Within r²SCAN, TiWS4 in Imma, #74 (at a pressure of 10 GPa) is found to have a longest S bond length in the first coordination shell of 2.385 angstrom and a volume strain εV of -11.21 %.
Within PBE, TaScPb2S6 in C2/m, #12 (uniaxial strain ∥ [100]: +0.5%) is found to have a longest S bond length in the first coordination shell of 2.581 angstrom and an average transverse strain of -0.176 %.